DFT results

c-Si, nearest-neighbor Oᵢ–V_Si pair, total spin moment of 1 μB in the +1 charge state and 0 μB in the 0 charge state | hybrid DFT (HSE06) (remark: a lower electronic state was found; other motions may carry the capture; one vibration describes it poorly; from an extrapolated curve; such barriers missed their lab check, and real ones can be far lower) | Marcus electron-capture barrier, q = +1: 0.15 eV
α-cristobalite SiO₂(101) with a single-silanol density of 4.9 nm⁻², band of the symmetric C-H stretch of CH2 bonded to C and N (the higher in wavenumber of 2 such; one mode per cell) at the reacting site after the step O-H* + Hf(NEtMe)4 → O-Hf(NEtMe)3* + HNEtMe, slab model with a cell area of 1.6 nm² | r2SCAN+rVV10 (remark: not checked against measurements; the product may have lower forms) | integrated IR absorption intensity per cell, polarised along the surface normal: 15 km/mol
polar orthorhombic (Pca21) ZrO2 with Ti on 6.25% of the cation sites, (111) film at +1% biaxial strain, one quasi-random Zr30Ti2O64 cell, lowest unconstrained path found for polarization reversal in 32 formula units | DFT (LDA) (remark: not checked against measurements) | energy barrier for polarization reversal: 26.4 meV per formula unit
polar orthorhombic HfO₂ with Ce substituting for 6.25% of the cations, (111) film, εxx = εyy = +1%, single SQS cell (Hf₃₀Ce₂O₆₄) | DFT-PBEsol (remark: not checked against measurements) | average low-frequency dielectric constant at constant strain: 24.6 | out-of-plane static relative permittivity of the film, strain-clamped: 23.8 | direction-averaged optical permittivity: 5.31 | long-axis (a) static dielectric constant, strain-clamped: 21.6 | low-frequency dielectric constant along [010], clamped cell: 27.2 | static k value along the polar c axis at fixed strain: 25.1